Calculated properties

compound; symmetry; system; method; remark; substitutional energy [eV]
chalcopyrite CuBSe2; I-42d; Fe substituting for Cu, 1 in 8; MACE-MPA-0+D3(BJ) (machine-learned potential); -; 0.66
Al5Ba5P; P-6m2, no. 187; yttrium substitutional on barium (9-fold site), 1 of 15 replaced; r²SCAN; -; 0.50
Bi2La3S; P-3m1, no. 164; phosphorus substitutional on sulfur, 1 of 4 replaced; PET-OMat-S (machine-learned potential); -; 0.90
TiZr2Se3Te3; Cm, no. 8; bismuth substitutional on selenium (next to 3 Zr), 1 of 9 replaced; LDA; doubtful: it includes the strain energy of another functional's geometry; 2.17
Sc8CAs3S3; R-3m, no. 166; germanium substitutional on arsenic, 1 of 6 replaced; vdW-DF2; doubtful: it includes the strain energy of another functional's geometry; 1.11
Zn2SSe; Pmc21, no. 26; aluminum substitutional on zinc (site 3 of 4), 1 of 16 replaced; HSE; doubtful: it includes the strain energy of another functional's geometry; 1.41
Si2GeSn; P2/m; Al substituting for Si (next to 1 Ge and 3 Si), 1 in 16; MACE-MPA-0 (machine-learned potential); -; 0.04
InBi3S6; Cmc21, no. 36; fluorine substitutional on sulfur (site 1 of 4), 1 of 24 replaced; HSE; doubtful: it includes the strain energy of another functional's geometry; -1.64
Ti4GaC2Se; P-6m2; Zr substituting for Ti (site 2 of 2), 1 in 16; MACE-MPA-0 (machine-learned potential); -; 0.03
infinite-layer SrCuO2; P4/mmm; Ir substituting for Sr, 1 in 8; MS-B86bl; doubtful: it includes the strain energy of another functional's geometry; 7.74
In4CuMg; I4/mcm, no. 140; lithium substitutional on magnesium, 1 of 4 replaced; rev-vdW-DF2; doubtful: it includes the strain energy of another functional's geometry; -0.46
Al2GaIn2As5; I-4m2, no. 119; mercury substitutional on aluminum, 1 of 6 replaced; HSE; -; 2.21